DFT results

According to ωB97M-V//ωB97X-D3(BJ), MoF(NH2)⁺ → F⁺ + Mo(NH2) in the gas phase (remark: not checked against measurements; a structure keeps a stray imaginary mode) has a 0 K dissociation energy of 15.32 eV.
At the LAK on r2SCAN geometries level, an O atom (bonded to 3 In at 2.05 to 2.20 Å) in amorphous indium gallium zinc oxide with an atomic ratio of In:Ga:Zn = 3:2:1 (defect-free, quenched sample 1) (remark: such values missed their lab check; a learned potential made the glass) shows a ¹⁷O quadrupolar coupling constant C_Q of 3.62 MHz.
At the r2SCAN ΔSCF on r2SCAN+rVV10 geometries level, an N atom (in H7NSi3; bonded to 3 Si, and to Ti of the surface) of reacted trisilylamine (split into H8NSi3 (on Si and Ti) and H (on Si and Ti)) on clean C54 TiSi2(001) surface (coverage 0.64 per nm²) (remark: not checked against measurements; the thin slab distorts; the surface is metastable, as it has a lower form; other products may be lower) shows an E_B(N 1s) + Φ(adsorbate-free surface) − E_B(N 1s of N bonded to 3 Si in gas-phase SiH3(NSi2H6)) of -2.38 eV, an initial-state contribution to ΔCEBE(N 1s) w.r.t. N bonded to 3 Si in an isolated SiH3(NSi2H6) molecule, with the work function φ of the adsorbate-free slab added of 0.38 eV and a final-state (FS) term of the N 1s CLS (ref. N bound to 3 Si in SiH3(NSi2H6) gas, adsorbate-free surface WF added) of -2.76 eV.
At the PBE0-D3(BJ)//ωB97X-D3(BJ) level, gaseous Si(NMe2)2(OH) (name: bis(dimethylamido)(hydroxo)silicon) (remark: not checked against measurements) shows an ionisation energy (vertical) of 6.89 eV, an ionization energy (adiabatic) of 5.49 eV, a vertical electron affinity (VEA) of 0.22 eV, an electron affinity (adiabatic) of 0.96 eV and an E(neutral) − E(anion) at the anion's equilibrium geometry of 1.76 eV.
According to RPBE//r2SCAN+rVV10, the etch step *Al + *OH + HCl(g) → *Al-Cl + H2O(g) (HCl turning OH into H2O) on OH- and H-covered (10-10) face of AlN (one OH on each topmost aluminum, one H on each topmost nitrogen) (0.93 nm² cell) (remark: not checked against measurements; a higher saddle may lie on the way; the saddle covers only a later part of the step; the saddle covers only part of the step; the surface is metastable, as it has a lower form) has a backward activation energy E_a,b (adsorbed products as reference) of 0.74 eV.
At the r2SCAN meta-GGA level, tetragonal BaAuSn3 (space group I4mm, no. 107) (r2SCAN structure) shows a v_F (Fermi-surface average) of 10.5 ×10⁵ m/s.
At the PBEsol ΔSCF on r2SCAN+rVV10 geometries level, a C atom (bonded to O and 2 C; one of 4 alike) of gaseous bis(acetylacetonato)platinum (Pt(acac)2) (isolated molecule) (remark: its lab check passed, but lacked some of these elements) shows a C 1s core ionization energy (vacuum-level reference, calibrated using one measured peak) of 291.95 eV and a C 1s core-level shift with respect to C bound to 4 H atoms in gaseous CH4 of 1.11 eV.
At the r2SCAN on r2SCAN+rVV10 geometries level, reacted HI (split into I (on Co and Si) and H (on Co)) on bare CoSi2(111) slab whose topmost trilayer is Si–Co–Si (coverage 0.91 per nm²) (remark: other products may be lower) shows a work function after adsorption of 5.06 eV.